First-principles data

Compound & System & Functional & Remark & Result \\
\hline
a free-standing (0001) film of 6 cation layers cut from hexagonal (P-3m1) La2O3 & indexed on a 3.9 × 3.9 × 6.1 Å cell, 2×2 cell, bare, doped with 2 Sr for La and 1 O vacancy per 53 Å² cell, dopants in the outermost cation layer & PBEsol on r2SCAN+rVV10 geometries & not checked against measurements & solution energy (taking up rock-salt SrO and giving off hexagonal La2O3) 0.401 eV per Sr; dopant-induced shift in the vacuum-level step ΔE$_{vac}$ (dopant side minus far side) -0.24 eV \\
freestanding Hf$_{0.5}$Zr$_{0.5}$O$_2$ membrane with (001) faces and 6 cation layers, derived from the antipolar orthorhombic Pbca polymorph & indexed on a 10.0 × 5.2 × 5.1 Å cell, Hf and Zr in alternate planes, bare, doped with 1 Sr for Hf and 1 O vacancy per 53 Å² cell, dopants in the outermost cation layer & PBEsol on r2SCAN+rVV10 geometries & not checked against measurements & ΔE$_{sol}$ (host + rock-salt SrO → doped host + monoclinic HfO$_2$) -1.218 eV per Sr; dopant-induced shift in the vacuum-level step ΔE$_{vac}$ (dopant side minus far side) -0.67 eV \\